Task: estimate the DFT (PBEsol) result for Sc3In2N5 (space group I4/mmm, #139) (-3% biaxial strain in the (001) plane, other dimensions held) (remark: doubtful: the gap is so narrow that the bands may be crossed or inverted).
Answer: calculated smallest direct gap 0.146 eV

Q: What does DFT (PBE) give for wurtzite MgTe (space group P63mc)?
A: The elastic constant C33 is 55.96 GPa, the elastic constant C44 is 10.65 GPa, the Poisson's ratio (Hill average) is 0.342, the longitudinal speed of sound in a polycrystal is 3.707 km/s, the transverse speed of sound in a polycrystal is 1.817 km/s and the elastic Debye temperature is 186.7 K.

Q: What does HSEsol give for NaGdO2 (space group I4_1/amd, #141)?
A: The calculated band gap is 4.91 eV.

Task: estimate the DFT (PBEsol) result for Pt2Co2GeSi3 (space group Pm) (+1.2% biaxial strain in the (001) plane).
Answer: calculated band gap 0.00 eV

Q: What does rSCAN give for PbCu2S2 (space group I4/mmm, #139)?
A: The volume is 17.9 Å³ per atom.

Q: What does DFT (PBEsol) give for Ti3PtSi4 (space group Pm, #6)?
A: The volume is 14.5 Å³ per atom.

Task: estimate the PBE0@PBE result for K2TaNbO6 (space group Fm-3m, #225).
Answer: calculated smallest direct gap 4.338 eV

Q: What does MACE-MPA-0 (machine-learned potential) give for BeZnS2 (space group P-6m2, #187)?
A: The bulk modulus is 70 GPa.